Calculated properties

compound, space group, theory, remark, energy relative to the composition-weighted average of As2OS2 and As2OSe2 in their P1 forms [meV per atom]
triclinic As4O2Se3S, "P1, no. 1", PBEsol+D3(BJ), doubtful: the cell and its end members may not have kept one structure, 0.009